First-principles data

PBE run on scandium aluminate (ScAlO3) [R32, #155] finished: computed band-gap energy = 4.38 eV
SevenNet-0 (machine-learned potential) run on CsLaO6Ti2 [P4/mmm, #123] finished: formation enthalpy = -2.96 eV per atom
PBE run on ordered In0.5Ga0.5S0.25Se0.75, atomically thin sheet finished: formation enthalpy = -0.56 eV per atom
GW (G0W0@PBE) run on cubic strontium titanate [Pm-3m, #221] finished: computed band-gap energy = 3.19 eV; vs experimental value: band gap 3.2 eV (bulk)
PBE run on B1 zinc oxide, (111) biaxial strain, ε_∥ = +2%, ε_⊥ = 0 finished: minimum optical phonon frequency ω_min at the Γ point (imaginary modes negative) = 165.4 cm-1, mean high-frequency relative permittivity = 5.804; vs experimental value: unstrained ZnO (P63mc): electronic permittivity 3.7
LDA+U run on ordered Ba0.5Sr0.5ZrO3 [Fm-3m, #225] finished: computed lowest direct band-gap energy E_dir = 3.187 eV
PBE run on CuNi2Sn [Ama2, #40], +0.5% isotropic strain within the (001) plane finished: D(E) averaged from about 0.2 eV below to about 0.2 eV above E_F = 0.645 states/eV per atom, strain energy = 0.567 meV/atom, mean in-plane stress σ_∥ (positive = tensile) = 1.203 GPa
PBEsol run on LiNSr [P42/mmc, #131] finished: B_0 = 59 GPa
PBE run on N3Ti2Zr [Immm, #71], (010) biaxial strain, ε_∥ = +1%, ε_⊥ = 0 finished: average nearest-neighbor distance ⟨d_NN⟩ = 2.152 Å, shortest Zr–neighbor distance in the first coordination shell = 2.195 Å, maximum first-shell Zr–neighbour separation r_max = 2.260 Å
PBE run on Ag2Pb [Fm-3m, #225] finished: D(E) averaged from about 0.2 eV below to about 0.2 eV above E_F = 0.416 states/eV per atom, average band velocity magnitude at E_F = 10.03 10⁵ m/s, second-order elastic constant C11 = 42.18 GPa, second-order elastic constant C12 = 49.09 GPa, second-order elastic constant C44 = -7.53 GPa
SevenNet-l3i5 (machine-learned potential) run on HfZrCrN3 [P3m1] (remark: not the ground state) finished: second-order elastic constant C44 = 81.82 GPa, VRH Poisson's ratio = 0.358, longitudinal wave speed c_L in a polycrystal = 5.431 km/s, polycrystalline transverse sound velocity = 2.555 km/s, θ_D^el = 387.1 K
PBE run on ordered Ga0.75Al0.25As0.5Sb0.5 [R3m, #160], +2.25% isotropic strain within the (0001) plane finished: average volume per atom = 27.9 Å³/atom